Calculated properties

formula; space group; theory; result
monoclinic Cs3Au3Tl; C2/m; r2SCAN; "unscreened plasma frequency 1.39 eV; rms electron group velocity at E_F 3.12 ×10⁵ m/s; ρ_0 × λ 88.2 ×10⁻¹⁶ Ω m²; lowest free-carrier plasma energy 0.98 eV; largest principal plasma frequency 1.76 eV; ρλ along the most favorable axis 57.9 ×10⁻¹⁶ Ω m²"
Mg3Ag2Zn9; Immm; r2SCAN; formation energy per atom 0.0 eV/atom